Simulation summary

We ran r2SCAN+rVV10 on WCl5/Si(100)-p(2×2), clean surface with buckled dimers (coverage 0.85 per nm², reacted: split into WCl3 (on Si) and 2 × Cl (on Si), 2 W-Cl bonds opened) (remark: this method missed its lab check; other products may be lower) and found that its adsorption energy with surface reaction, referenced to the gas-phase molecule (exothermic negative) is -4.62 eV.